ordered Zr0.25Hf0.75S2, two-dimensional (2D) nanosheet by DFT (PBEsol) => directionally averaged hole effective mass (harmonic mean) 0.249 mₑ